Simulation summary

PBEsol predicts that antifluorite Mg2Si (under biaxial strain of -1.5% in the (001) plane) (remark: doubtful: the gap is so narrow that the bands may be crossed or inverted) has a calculated energy gap of 0.02 eV. In experiments on unstrained Mg2Si (cubic, Fm-3m), the band gap is 0.77 eV.